Computed values

Q: What does DFT-PBEsol give for Ge3Se5 (space group P-3m1, #164)?
A: The shear modulus μ is 13 GPa and the Young's modulus is 36 GPa.

Task: estimate the DFT-r2SCAN result for Sc3HgC (scandium mercury carbide) (space group Pm-3m, #221).
Answer: volume per atom 18.4 Å3/atom

Q: What does DFT-r2SCAN give for GaVO4 (gallium vanadium oxide) (space group C2/m, #12)?
A: The ρ_calc is 4.50 g/cm³ and the cohesive energy (E_coh) is 5.43 eV per atom.

Q: What does r²SCANh give for Sr2FeTiO6 (strontium iron titanium oxide) (space group P4/mmm, #123) (remark: the magnetic order is undecided)?
A: The magnetic moment per atom is 0.40 μB/atom.

Q: What does DFT-r2SCAN give for X1-La2SiO5(10-1)?
A: The semilocal ionization energy is 6.23 eV and the CBM depth below vacuum (semi-local functional) is 1.12 eV.

Task: estimate the DFT-r2SCAN result for Ac3AlO6 (space group Cmc21).
Answer: high-frequency dielectric constant ε_∞ (r2SCAN) 3.70

Q: What does RPBE give for intermetallic CoSn4(010) (space group Ccce, #68)?
A: The H adsorption energy (RPBE) is 0.43 eV.

Q: What does DFT-r2SCAN give for β-CdP2(001)?
A: The VBM depth below vacuum is 4.83 eV.